LaYGa<sub>2</sub>Al<sub>2</sub> in P-3m1, neutral V<sub>La</sub> defect, 24-atom cell by r²SCAN => density of states within about 0.4 eV of the Fermi level 0.533 states/eV per atom
Al<sub>2</sub>GaB<sub>3</sub>N<sub>6</sub> in P31m by GGA-PBEsol => static permittivity 10
PdAuBi<sub>6</sub> in R-3, neutral Bi<sub>Au</sub> defect, 32-atom cell by r²SCAN+SOC => density of states within about 0.4 eV of the Fermi level 0.517 states/eV per atom
Ta<sub>3</sub>WSe<sub>8</sub> in Cm, 2D sheet, 1 layer by HSE06+D3(BJ) => theoretical band gap 0.0 eV
BaPdP in P-6m2, neutral Ba<sub>i</sub> defect, 24-atom cell by GGA-PBEsol (remark: doubtful) => density of states within about 0.4 eV of the Fermi level 0.311 states/eV per atom
LaZnSi in P6<sub>3</sub>/mmc, neutral Si<sub>i</sub> defect, 36-atom cell, from the pure elements by vdW-DF-cx (remark: doubtful: it includes the strain energy of another functional's geometry) => defect formation energy 0.4 eV
Cu<sub>2</sub>SiO<sub>3</sub> in Cmc2<sub>1</sub>, Ga<sub>Si</sub> defect, 1 in 6 by r²SCAN+D3(BJ)-ATM => substitution energy 3.3 eV
Ti<sub>3</sub>Pt<sub>5</sub> in P4/mmm, (110) face, 9.3 Å film by SevenNet-0 (machine-learned potential) => surface energy 1.0 J/m2
Fe<sub>4</sub>Pt<sub>3</sub>Ni<sub>5</sub> in Amm2, neutral V<sub>Pt</sub> defect (next to 6 Fe and 6 Ni), 24-atom cell by r²SCAN => mean outward shift of the defect site's first shell of neighbours -0.040 Å, largest shift of a host atom 0.059 Å
AuSn<sub>2</sub>Bi in R3m, (11-20) face, 4.3 Å film by GGA-PBEsol => theoretical band gap 0.0 eV
Zr<sub>2</sub>V<sub>3</sub>Ir in R-3m by MGGAC (remark: doubtful: the average over energy may be far from the value at the Fermi level itself, and can even change the other way) => density of states within about 0.4 eV of the Fermi level 0.717 states/eV per atom
Ba<sub>7</sub>CaPb<sub>16</sub> in Pm by r²SCAN => energy of mixing from BaPb2 and CaPb2 in the Pnma structure 1.181 meV/atom
Fe<sub>3</sub>Al<sub>2</sub>Si<sub>3</sub> in P-1, Sn<sub>Si</sub> defect (6-fold site), 1 in 12 by r²SCAN => substitution energy 1.7 eV
YRhBi<sub>2</sub> in C2/m, Au<sub>Rh</sub> defect, 1 in 8 by HSE06 (remark: doubtful: the cells may differ in a second way, such as a distortion that only some of them made, so their differences needn't come from the stated change) => substitution energy 0.4 eV
Ga<sub>4</sub>GeSb<sub>2</sub>Te in I-42m by GGA-PBEsol => energy of formation -0.1 eV/atom
CaMoO<sub>4</sub> in I4<sub>1</sub>/amd, (110) face, 5.2 Å film by GGA-PBEsol => ionization energy 7.6 eV
MoVC<sub>2</sub> in P-3m1 by PET-OMat-S (machine-learned potential) => lowest optical phonon at the zone centre (negative if imaginary) 179.5 cm⁻¹
Ba<sub>2</sub>CN<sub>2</sub>I<sub>2</sub> in C2/m, (010) face, 9.5 Å film by vdW-DF2 (remark: doubtful: it includes the strain energy of another functional's geometry) => surface energy 0.3 J/m2
WMo<sub>3</sub>Cu<sub>2</sub>Al<sub>10</sub> in Cmmm, neutral W<sub>Mo</sub> defect (next to 12 Al), 32-atom cell by optB88-vdW => density of states within about 0.4 eV of the Fermi level 0.185 states/eV per atom
HfSnPt<sub>2</sub>Se<sub>8</sub> in C2/m, neutral Hf<sub>Pt</sub> defect, 24-atom cell, from the pure elements by r²SCAN+rVV10 => defect formation energy -2.3 eV
Pd<sub>3</sub>Au<sub>12</sub>In in P4/mmm, Ni<sub>Pd</sub> defect (site 1 of 2), 1 in 6 by GGA-PBEsol => substitution energy 0.7 eV
Au<sub>5</sub>Sn in R32 by HISS (remark: doubtful: the k-mesh, or the interpolation on it, may be too coarse) => density of states within about 0.4 eV of the Fermi level 0.206 states/eV per atom
RbKCuAs in Ama2 by GGA-PBEsol => lattice constant a 5.934 Å, lattice constant b 7.569 Å, lattice constant c 10.23 Å, density 3.803 g/cm³, mean distance to the nearest neighbour 2.881 Å, mean distance from K to its 15 nearest neighbours 3.702 Å
In4Se3S in P2/m by LDA => hole mass (harmonic mean over directions) 0.150 m_e